Calculated properties

Co$_{11}$O$_{15}$Te$_{2}$ (space group P-1)
functional: r2SCAN+U+rVV10
volume per atom: 11.4 Å^3/atom

BaMoAgP3 (space group P21/m)
functional: r2SCAN
total magnetic moment per atom: 0.00 μ_B/atom

wurtzite indium bismuthide
functional: r2SCAN+rVV10
bulk elastic modulus: 38 GPa

Au$_{2}$Ni$_{2}$Se$_{5}$ (space group Pm)
functional: r2SCAN+rVV10
volume per atom: 18.8 Å^3/atom